Calculated properties

Calculations on Sr4V4O11 in Pm with r2SCAN+U yield a number of 3d electrons per vanadium atom in filled states of 3.1, an occupied V 3d band center relative to the valence band maximum of -3.61 eV, a number of 2p electrons per oxygen atom in filled states of 5.1 and an occupied O 2p band center relative to the valence band maximum of -4.27 eV. Calculations on tetragonal AuPdHf in I4mm with r2SCAN yield a number of 5d electrons per hafnium atom in filled states of 3.0, a centre of gravity of the occupied Hf 5d states with respect to the Fermi energy of -3.07 eV, a number of 4d electrons per palladium atom in filled states of 9.2, a centre of gravity of the occupied Pd 4d states with respect to the Fermi energy of -3.42 eV, a number of 5d electrons per gold atom in filled states of 9.5 and a centre of gravity of the occupied Au 5d states with respect to the Fermi energy of -5.40 eV. Calculations on monoclinic U2LaNa3Te6 in C2/m with r2SCAN+rVV10 yield a number of 5d electrons per lanthanum atom in filled states of 1.9, a number of 4f electrons per lanthanum atom in filled states of 0.2, an occupied La 4f band center relative to the valence band maximum of -2.02 eV, a number of 6d electrons per uranium atom in filled states of 2.0, a number of 5f electrons per uranium atom in filled states of 3.2 and an occupied U 5f band center relative to the valence band maximum of -0.25 eV. Calculations on rhombohedral W2NiLa2Ba2O12 in R-3m with r2SCAN+U yield a number of 5p electrons per barium atom in filled states of 5.9, an occupied Ba 5p band center relative to the valence band maximum of -11.18 eV, a number of 5d electrons per lanthanum atom in filled states of 1.1, an occupied La 5d band center relative to the valence band maximum of -3.08 eV, a number of 4f electrons per lanthanum atom in filled states of 0.2 and an occupied La 4f band center relative to the valence band maximum of -1.98 eV. Calculations on cubic Al5MgS8 in F-43m with r2SCAN yield a number of 3p electrons per aluminum atom in filled states of 1.6, a number of 3p electrons per sulfur atom in filled states of 4.8 and a centre of gravity of the occupied S 3p states with respect to the Fermi energy of -5.75 eV. Calculations on LuTaO4 in P21/c with r2SCAN yield a number of 2p electrons per oxygen atom in filled states of 4.9 and an occupied O 2p band center relative to the valence band maximum of -2.20 eV. Calculations on orthorhombic Ni3La2Ge5 in Ibam with r2SCAN yield a number of 4s electrons per germanium atom in filled states of 1.4, a centre of gravity of the occupied Ge 4s states with respect to the Fermi energy of -8.89 eV, a number of 4p electrons per germanium atom in filled states of 2.8 and a centre of gravity of the occupied Ge 4p states with respect to the Fermi energy of -3.45 eV. With r2SCAN, we obtain for hexagonal GaAuPd in P-62m a number of 4p electrons per gallium atom in filled states of 2.3 and a centre of gravity of the occupied Ga 4p states with respect to the Fermi energy of -4.10 eV. Calculations on tetragonal Cu3Pd12Rh in P4/mmm with r2SCAN yield a number of 4d electrons per rhodium atom in filled states of 8.2, a centre of gravity of the occupied Rh 4d states with respect to the Fermi energy of -2.48 eV, a number of 4d electrons per palladium atom in filled states of 9.3, a centre of gravity of the occupied Pd 4d states with respect to the Fermi energy of -2.71 eV, a number of 3d electrons per copper atom in filled states of 9.8 and a centre of gravity of the occupied Cu 3d states with respect to the Fermi energy of -2.03 eV. With r2SCAN, we obtain for orthorhombic TiSc3 in Pmm2 a number of 3d electrons per scandium atom in filled states of 1.9, a centre of gravity of the occupied Sc 3d states with respect to the Fermi energy of -0.91 eV, a number of 3d electrons per titanium atom in filled states of 2.9 and a centre of gravity of the occupied Ti 3d states with respect to the Fermi energy of -0.84 eV. With r2SCAN+rVV10, we obtain for monoclinic U2MnK2Te6 in C2/m a number of 3p electrons per potassium atom in filled states of 6.0, a centre of gravity of the occupied K 3p states with respect to the Fermi energy of -14.41 eV, a number of 3d electrons per manganese atom in filled states of 5.4, a centre of gravity of the occupied Mn 3d states with respect to the Fermi energy of -3.56 eV, a number of 6d electrons per uranium atom in filled states of 2.4 and a number of 5f electrons per uranium atom in filled states of 2.9. With r2SCAN, we obtain for monoclinic RbOH in P21/m a number of 4p electrons per rubidium atom in filled states of 6.0, an occupied Rb 4p band center relative to the valence band maximum of -9.33 eV, a number of 2p electrons per oxygen atom in filled states of 5.2, an occupied O 2p band center relative to the valence band maximum of -1.30 eV, a number of 1s electrons per hydrogen atom in filled states of 0.3 and an occupied H 1s band center relative to the valence band maximum of -4.19 eV. With r2SCAN+rVV10, we obtain for monoclinic CeLaTl2S4 in P2/m a number of 5d electrons per cerium atom in filled states of 1.7, a number of 4f electrons per cerium atom in filled states of 1.2, an occupied Ce 4f band center relative to the valence band maximum of -0.30 eV, a number of 3p electrons per sulfur atom in filled states of 4.6 and an occupied S 3p band center relative to the valence band maximum of -3.10 eV. Calculations on monoclinic CaAg2Na2Br6 in C2/m with r2SCAN+rVV10 yield a number of 4d electrons per silver atom in filled states of 9.9, an occupied Ag 4d band center relative to the valence band maximum of -1.86 eV, a number of 4p electrons per bromine atom in filled states of 5.7 and an occupied Br 4p band center relative to the valence band maximum of -2.06 eV. Calculations on tetragonal NbTa2O6 in P42/mnm with r2SCAN yield a number of 5d electrons per tantalum atom in filled states of 2.5, an occupied Ta 5d band center relative to the valence band maximum of -6.16 eV, a number of 4d electrons per niobium atom in filled states of 3.2, an occupied Nb 4d band center relative to the valence band maximum of -3.63 eV, a number of 2p electrons per oxygen atom in filled states of 4.9 and an occupied O 2p band center relative to the valence band maximum of -5.86 eV. Calculations on orthorhombic Bi5La4Ca in Immm with r2SCAN+rVV10 yield a number of 5d electrons per lanthanum atom in filled states of 2.0, a number of 4f electrons per lanthanum atom in filled states of 0.1, a centre of gravity of the occupied La 4f states with respect to the Fermi energy of -0.70 eV, a number of 6s electrons per bismuth atom in filled states of 1.7, a centre of gravity of the occupied Bi 6s states with respect to the Fermi energy of -9.77 eV and a number of 6p electrons per bismuth atom in filled states of 3.9.